{"compound": "gas-phase dissociation SnCl2(NCMe) → SnCl(NCMe) + Cl", "system": "NCMe: acetonitrile", "method": "ωB97M-V//ωB97X-D3(BJ)", "remark": "not checked against measurements", "bond dissociation energy (BDE) at 0 K [eV]": 4.09}
{"compound": "reaction RuH(PF₃)(g) → Ru(PF₃)(g) + H(g)", "method": "PBE0-D3(BJ)//ωB97X-D3(BJ)", "remark": "not checked against measurements", "bond dissociation energy (BDE) at 0 K [eV]": 2.73}
{"compound": "the gas-phase dissociation ZnMe(SiMe3) → Zn(SiMe3) + CH3", "method": "r2SCAN-D4//ωB97X-D3(BJ)", "remark": "not checked against measurements", "bond dissociation energy (BDE) at 0 K [eV]": 2.76}
{"compound": "gas-phase dissociation Co(CO)2(NO)(CNMe) → Co(CO)2(NO) + CNMe", "system": "CNMe: methyl isocyanide", "method": "B2GP-PLYP-D3(BJ)//ωB97X-D3(BJ)", "remark": "not checked against measurements", "bond dissociation energy (BDE) at 0 K [eV]": 1.81}
{"compound": "the gas-phase dissociation SiMe(OMe)3 → SiMe(OMe)2 + OCH3", "method": "r2SCAN-D4//ωB97X-D3(BJ)", "remark": "not checked against measurements", "bond dissociation energy (BDE) at 0 K [eV]": 4.90}
{"compound": "reaction SiH₃(NSi₂H₆)(g) → SiH₂(NSi₂H₆)(g) + H(g)", "method": "ωB97M-V//ωB97X-D3(BJ)", "remark": "not checked against measurements", "bond dissociation energy (BDE) at 0 K [eV]": 3.90}
{"compound": "gas-phase dissociation SiH2(nBu) → SiH(nBu) + H", "method": "PBE0-D3(BJ)//ωB97X-D3(BJ)", "remark": "not checked against measurements", "bond dissociation energy (BDE) at 0 K [eV]": 2.88}
{"compound": "gas-phase dissociation GeEtCl → GeEt + Cl", "method": "r2SCAN-D4//ωB97X-D3(BJ)", "remark": "not checked against measurements", "bond dissociation energy (BDE) at 0 K [eV]": 4.20}